Calculated properties

| formula | case | theory | remark | result |
|---|---|---|---|---|
| Si0.5Ge0.5(100) surface with each dimer's Si bearing OH and its Ge bearing H, on alternate sides of the dimer row | reaction Ge-H* + MoO2Cl2 → Ge-MoO2Cl* + HCl, surface cell area 1.22 nm², p = 10 Pa | transition-state theory on rev-vdW-DF2//r²SCAN+rVV10 | this method missed its lab check on sticking probabilities; a lower path may exist; a lower, reacted state exists; one random arrangement of the alloy; with estimated vibrations | log10 of the rate constant from the adsorbed state in s⁻¹ at 250 °C 3.8 |
| bare Rh(111) | reaction RuO4 → RuO3* + O*, 0.99 nm² cell | optB88-vdW//r²SCAN+rVV10 | r2SCAN+rVV10 missed its lab check on barriers; a bond of the adsorbed molecule is much longer than in the gas; a higher saddle may lie on the way; a lower path may exist; its electronic state is in doubt; r2SCAN+rVV10's magnetism here may be an artefact | transition-state energy relative to the adsorbed state 0.02 eV |
| bare (110) face of tungsten | H2O adsorbed on a full inhibitor layer of diethyl sulfide (bound by Et2S → C2H5S* + C2H5*; 2.7 per nm²), A = 1.48 nm² per cell | optB88-vdW//r²SCAN+rVV10 | r2SCAN+rVV10 missed its lab check on layers' densities and losses; the reference surface relaxed to a lower form | molecular ΔE_ads (negative for binding) -0.34 eV |
| clean TiN(100) | reaction Ru(tmm)(CO)3 → Ru(tmm)(CO)2* + CO* (Ru(tmm)(CO)3 = tricarbonyl(trimethylenemethane)ruthenium) at a full inhibitor layer of phenylphosphonic acid (bound by PhPO3H2 → PC6H6O3* + ½ H2; 4.5 per nm²), surface cell area 1.78 nm², p = 10 Pa | transition-state theory on optB88-vdW//r²SCAN+rVV10 | not checked against measurements; from a constrained structure, not a true saddle; its electronic state is in doubt; the final products' energy is unknown; with estimated vibrations | log10 of the site-normalized net reaction rate in s⁻¹ at 150 °C, with competing channels neglected -49.7; log10 of the site-normalized net reaction rate in s⁻¹ at 250 °C, with competing channels neglected -40.6; log10 of the site-normalized net reaction rate in s⁻¹ at 350 °C, with competing channels neglected -34.5 |
| hydroxylated (0001) surface of wurtzite ZnO with 5.6 bridging OH groups per nm² | reaction MoO2Cl2 → MoO2Cl* + Cl* at a full inhibitor layer of (dimethylamino)trimethylsilane (bound by SiMe3(NMe2) + H* → SiC3H9* + C2H7N; 2.8 per nm²), surface cell area 1.44 nm², p = 10 Pa | transition-state theory on HSE06-D3(BJ)//r²SCAN+rVV10 | not checked against measurements; a product has no bond to the surface, and might desorb; a surface atom is drawn up, over an unknown barrier; from a constrained structure, not a true saddle; the polar slab has an unscreened field; the top may be a constrained point on the way into the layer; with estimated vibrations | log k_b (base 10, backward reaction, s⁻¹) at 400 °C 4.2 |
| bare (0001) face of ruthenium | reaction Ru(tmm)(CO)3 → Ru(tmm)(CO)2* + CO* (Ru(tmm)(CO)3 = tricarbonyl(trimethylenemethane)ruthenium) at a full inhibitor layer of octylphosphonic acid (bound by OctPO3H2 → PC8H18O3* + ½ H2; 5.7 per nm²), A = 1.57 nm² per cell | r²SCAN+rVV10 | not checked against measurements; a surface atom is drawn up, over an unknown barrier; an inhibitor lifts off the surface, over an unknown barrier; includes a rearrangement of the surface; other bonds change too; the top may be a constrained point on the way into the layer | saddle-point energy relative to the isolated reactants 7.72 eV; transition-state destabilization by the inhibitor (positive if raised), inhibited minus uninhibited surface at their respective best sites 11.66 eV |
| bare Cu(111) | reaction Ru(tmm)(CO)3 → C7H5O3Ru* + H* (by C-H scission; Ru(tmm)(CO)3 = tricarbonyl(trimethylenemethane)ruthenium), 0.88 nm² cell | RPBE//r²SCAN+rVV10 | r2SCAN+rVV10 missed its lab check on barriers | saddle-point energy relative to the isolated reactants 2.60 eV; largest barrier from a minimum on the path itself 1.18 eV |
| amorphous SiO2 with 4.1 OH per 100 Å² of surface | reaction O-H* + HfCl4 → O-HfCl3* + HCl at a full inhibitor layer of (dimethylamino)dimethyl(octyl)silane (bound by SiMe2(nOct)(NMe2) + H* → SiC10H23* + C2H7N; 2.8 per nm²), surface cell area 1.45 nm², p = 10 Pa | transition-state theory on rev-vdW-DF2//r²SCAN+rVV10 | not checked against measurements; one patch of a glass that a learned potential made; the slab has a lower form; with estimated vibrations | log10 of the site-normalized net reaction rate in s⁻¹ at 150 °C, with competing channels neglected -23.6; log10 of the site-normalized net reaction rate in s⁻¹ at 250 °C, with competing channels neglected -19.3; log10 of the site-normalized net reaction rate in s⁻¹ at 350 °C, with competing channels neglected -16.3 |